| compound | symmetry | functional | result |
|---|---|---|---|
| NiCu$_{2}$Al$_{6}$ | Immm, no. 71 | r²SCAN | mean Bader basin volume (Ni) 29.7 Å³; mean Bader basin volume (Cu) 27.6 Å³; mean Bader basin volume (Al) 9.1 Å³ |
| SrPtCuIn$_{5}$ | Imm2, no. 44 | r²SCAN | mean Bader basin volume (Sr) 21.1 Å³; mean Bader basin volume (Pt) 27.0 Å³; mean Bader basin volume (Cu) 19.1 Å³; mean Bader basin volume (In) 23.8 Å³ |